When rutile GeO₂:Zr (P42/mnm) with Zr_Ge on 4.17% of Ge sites, 1.5×10²¹ cm⁻³ (without spin-orbit coupling, periodic arrangement of neutral dopant atoms, undoped bulk r2SCAN cell dimensions) is calculated with HSE06 on r2SCAN geometries (remark: not checked against measurements), the mean energy of the lowest Zr d level in the conduction band (above the valence band edge) is 5.67 eV, the bottom of the lowest Zr d level in the conduction band (above the valence band edge) is 5.61 eV, the top of the lowest Zr d level in the conduction band (above the valence band edge) is 5.70 eV, the filling of the lowest Zr d level in the conduction band is 0.0 % and the share on Zr of the lowest Zr d level in the conduction band is 65 %.